MACE-MPA-0+D3(BJ) (machine-learned potential) gives TiSiC2 (P3m1) (+1.5% biaxial strain in the (0001) plane, other dimensions held) a strain energy E_s of 6.831 meV/atom and a mean biaxial stress (tension positive) of 6.232 GPa.

DFT (PBEsol) predicts that ScGa₃O₆ (Cm) ((001) plane strained biaxially by +2%) has a strain energy E_s of 4.661 meV/atom and a mean biaxial stress (tension positive) of 3.741 GPa.

DFT (PBEsol) gives InAlO₃ (R3) ((0001) plane strained biaxially by -0.5%) a strain energy E_s of 0.775 meV/atom and a mean biaxial stress (tension positive) of -2.036 GPa.

PET-MAD-S 1.6 (machine-learned potential) gives ZnLa₂P₂Te (P6̄m2) ((0001) plane strained biaxially by +1.5%) a strain energy E_s of 3.596 meV/atom and a mean biaxial stress (tension positive) of 1.143 GPa.